First-principles data

Task: estimate the r²SCAN+rVV10 result for the reaction Ru(tmm)(CO)3 → Ru(tmm)(CO)2* + CO* (Ru(tmm)(CO)3 = tricarbonyl(trimethylenemethane)ruthenium) on Mo(110) (clean surface) (1.12 nm² cell) (remark: not checked against measurements).
Answer: E(adsorbed products) − E(separated reactants), with the surface annealed -5.91 eV